1. amorphous InGaZnO4 of low density (5.24 g/cm³), O atom (neighbours Ga at 1.84 Å (which has 4 O), In at 2.11 Å (5 O), In at 2.12 Å (4 O); 2.98 Å from the defect) at an O vacancy (charge +2; the missing O was bonded to 2 In and 2 Zn; nearest metals Zn at 2.3 Å, In at 2.5 Å, Zn at 3.1 Å, Ga at 3.3 Å and In at 3.3 Å): HSE06 on r2SCAN geometries (remark: such values missed their lab check; a learned potential made the glass) ¹⁷O quadrupole coupling constant (C_Q) 6.04 MHz, quadrupole asymmetry parameter η 0.30